Co₂PtGe₄ [R-3m, rhombohedral]
functional: PBEsol
computed bandgap energy: 0.00 eV